We ran TASK on Zn5CdSTe3Se2 (#6) and found that its harmonic mean of the directional hole effective masses is 0.369 mₑ. We ran DFT (LDA) on La2Te2S (#166) and found that its harmonic mean of the directional hole effective masses is 1.300 mₑ. We ran AK13 on ScHTeSe (Cmc21) (remark: doubtful) and found that its harmonic mean of the directional hole effective masses is 0.453 mₑ. We ran r2SCAN+D3(BJ)-ATM on GeH3F2NOS (#2) (at 0.5 GPa) (remark: doubtful) and found that its harmonic mean of the directional hole effective masses is 4.382 mₑ. When GaAl2N3 (gallium aluminum nitride) (#156) is calculated with WC (remark: doubtful), the harmonic mean of the directional hole effective masses is 0.566 mₑ. We ran DFT-PBEsol on BeCd3S4 (I-42m) (+2% uniaxial strain along [110], other dimensions held) and found that its harmonic mean of the directional hole effective masses is 0.376 mₑ, its ΔE vs. the undeformed cell is 2.581 meV atom⁻¹ and its σ (uniaxial, tension positive) is 2.131 GPa. When α-cristobalite germanium dioxide (#92) (-2.4% uniaxial strain along [110]) is calculated with DFT-r2SCAN, the harmonic mean of the directional hole effective masses is 2.631 mₑ, the ΔE vs. the undeformed cell is 0.864 meV atom⁻¹ and the σ (uniaxial, tension positive) is -0.770 GPa. When Ga2CdZnCu2S6 (#1) (+2.4% biaxial strain in the (001) plane, other dimensions held) is calculated with DFT-r2SCAN, the harmonic mean of the directional hole effective masses is 0.473 mₑ, the ΔE vs. the undeformed cell is 12.59 meV atom⁻¹ and the mean biaxial stress (tension positive) is 4.008 GPa. When TlAu2BiCl6 (thallium gold bismuth chloride) (#148) is calculated with DFT-r2SCAN, the harmonic mean of the directional hole effective masses is 1.781 mₑ. When Tl3AsO4 (P-43n) is calculated with DFT-r2SCAN, the harmonic mean of the directional hole effective masses is 0.717 mₑ. We ran DFT-r2SCAN on Mg2Cd2ZnTe5 (magnesium cadmium zinc telluride) (#44) and found that its harmonic mean of the directional hole effective masses is 0.337 mₑ and its optical transition energy (median) is 4.999 eV. We ran DFT-r2SCAN on Hf2FePtSb2 (hafnium iron platinum antimonide) (#122) (-2.4% biaxial strain in the (001) plane) and found that its harmonic mean of the directional hole effective masses is 1.412 mₑ, its ΔE vs. the undeformed cell is 21.41 meV atom⁻¹ and its mean biaxial stress (tension positive) is -7.415 GPa. We ran DFT-r2SCAN on Zn2LaBiO6 (zinc lanthanum bismuth oxide) (#148) (+1.8% shear strain between [11-20] and [1-100]) (remark: doubtful) and found that its harmonic mean of the directional hole effective masses is 1.574 mₑ. When Ca2HfS4 (Pbam) is calculated with DFT-r2SCAN, the harmonic mean of the directional hole effective masses is 0.710 mₑ, the isotropic shear modulus μ (Hill approximation) is 33.93 GPa, the E_VRH is 86.56 GPa, the VRH Poisson's ratio is 0.276 and the polycrystalline longitudinal elastic wave velocity vl is 5.196 km s⁻¹. When C4H20B4Cl2N2O6 (#2) (+2.4% uniaxial strain along [010]) is calculated with r2SCAN+D3(BJ) (remark: doubtful), the harmonic mean of the directional hole effective masses is 6.433 mₑ. When Ga4AlAs5 (gallium aluminum arsenide) (#82) (+1.5% biaxial strain in the (001) plane) is calculated with SCAN, the harmonic mean of the directional hole effective masses is 0.124 mₑ, the ΔE vs. the undeformed cell is 3.623 meV atom⁻¹ and the mean biaxial stress (tension positive) is 1.760 GPa. We ran DFT-r2SCAN on PbHgSTe (#160) (remark: doubtful: the gap is so narrow that the bands may be inverted) and found that its harmonic mean of the directional hole effective masses is 0.428 mₑ. When C8H6I2N2 (#29) is calculated with r2SCAN+D3(BJ), the harmonic mean of the directional hole effective masses is 2.406 mₑ. When GeH8 (I-4m2) (at 1 GPa) is calculated with rev-vdW-DF2 (remark: doubtful: two programs disagree under rev-vdW-DF2), the harmonic mean of the directional hole effective masses is 2.309 mₑ. When Ba2NbIrO6 (barium niobium iridium oxide) (#225) is calculated with HLE17 (remark: doubtful), the harmonic mean of the directional hole effective masses is 2.113 mₑ. When MgScAlTe4 (magnesium scandium aluminum telluride) (#82) is calculated with DFT-r2SCAN, the harmonic mean of the directional hole effective masses is 0.995 mₑ. We ran r2SCAN+D3(BJ) on Bi2Mg3S2Cl8 (#12) (remark: doubtful) and found that its harmonic mean of the directional hole effective masses is 2.506 mₑ. We ran vdW-DF2 on TiWO5 (titanium tungsten oxide) (#26) (remark: doubtful) and found that its harmonic mean of the directional hole effective masses is 1.747 mₑ. We ran DFT-PBEsol on MgZnSi2P4O16 (C2/m) and found that its harmonic mean of the directional hole effective masses is 1.655 mₑ. We ran r2SCAN+rVV10 on InGaAl3Sb5 (indium gallium aluminum antimonide) (#8) and found that its harmonic mean of the directional hole effective masses is 0.157 mₑ. When CdPb5Se3Te3 (#156) (-4.5% biaxial strain in the (11-20) plane) is calculated with DFT-r2SCAN, the harmonic mean of the directional hole effective masses is 0.223 mₑ and the mean biaxial stress (tension positive) is -4.129 GPa. We ran rVV10 on thiourea (#113) and found that its harmonic mean of the directional hole effective masses is 2.165 mₑ. When PbCd2Se3 (P21/m) is calculated with DFT-PBEsol (remark: doubtful: the gap is so narrow that the bands may be inverted), the harmonic mean of the directional hole effective masses is 0.400 mₑ. We ran WC on K2TeF2Cl4 (#139) and found that its harmonic mean of the directional hole effective masses is 1.802 mₑ. We ran DFT-r2SCAN on Rb2AuBr7 (rubidium gold bromide) (#139) (remark: doubtful) and found that its harmonic mean of the directional hole effective masses is 0.603 mₑ. When Cd4Pb2Se3Te3 (#8) (at 1.5 GPa) is calculated with PBEsol+D3(BJ), the harmonic mean of the directional hole effective masses is 0.646 mₑ. We ran DFT-r2SCAN on Pb2SiTeSe3 (#11) (remark: doubtful) and found that its harmonic mean of the directional hole effective masses is 1.463 mₑ.